DFT results

crystal; space group; case; theory; result
Fe3Co4Ge; P4/mmm; -; the RPA on formation and cohesion (on r2SCAN's orbitals); E_coh (RPA) 4.31 eV per atom
ordered AlSb0.75As0.25; P-43m; (310) face; r2SCAN+rVV10; surface formation energy 0.91 J/m^2
BaRh2Ge2; I4/mmm; (001) face, slab: large; r²SCAN; CO adsorption energy (r2SCAN) -0.731 eV
MnSiO3; C2/c; -; r2SCAN+U+rVV10; "maximum local moment m_max 4.23 μ_B; magnetic polarization J 0.00 T; min(E_non-FM) − EFM -14 meV per magnetic atom"
HfSn; P213; -; r²SCAN; formation energy from the elements -0.29 eV per atom
In31HfTe16S32; P1; -; r2SCAN+rVV10; cell volume per atom 31.0 Å3/atom
AgZnGaS3; Cm; (010) surface, atoms: as cut; band alignment in G0W0 (on r2SCAN's bands); "IP (G0W0) 5.93 eV; EA (G0W0) 3.78 eV"
Y2Mo2O7 pyrochlore; -; -; r²SCAN; "shear modulus 87 GPa; Young's modulus 227 GPa"